DFT results

Crystal  Space group  System  Functional  Result  expt.
2H-SnS2  P-3m1  -1.6% biaxial strain in the (0001) plane  r2SCAN+D3(BJ)  calculated band gap 1.8 eV  SnS2 (P-3m1): band gap 2.1 eV (n-type)
monoclinic ordered Ta0.25Nb0.75S2  P2/m  (001) biaxial strain, ε = -2%  PBE+D3(BJ)  longest distance from S to its first shell of neighbours 2.459 Å; strain normal to the (001) plane 0.644 %  -
L12 LaSn3  Pm-3m  +2.25% uniaxial strain along [001], other dimensions held  PBEsol  lowest optical phonon at the zone centre (negative if imaginary) 52.01 cm⁻¹  -
orthorhombic MnFe2Pd3  Pmmm  at the lattice parameters of MnFe2Ni3  r2SCAN  net magnetic moment 1.7 μB/atom  -